α-NaFeO2-type SrHfN2 by GGA-PBEsol → bulk modulus B 170 GPa
Ru2CoSn [Fm-3m] by MACE-MPA-0 (machine-learned potential) → bulk modulus B 199 GPa
MoCoSi [F-43m, #216] by PET-OMat-S (machine-learned potential) → bulk modulus B 177 GPa
Lu6ZnInC2 [P4/mmm, #123] by PET-MAD-S 1.6 (machine-learned potential) → bulk modulus B 94 GPa
cubic cadmium fluoride by PET-OMAD-S (machine-learned potential) → bulk modulus B 106 GPa; vs observed: bulk modulus 105.4 GPa (adiabatic)
ThNi2H2 [P6/mmm, #191] by SevenNet-0 (machine-learned potential) → bulk modulus B 141 GPa
Cd7HgSe6Te2 [Amm2, #38] by PET-OMAD-S (machine-learned potential) → bulk modulus B 48 GPa
WNbCN [P4/mmm] by GGA-PBEsol → bulk modulus B 357 GPa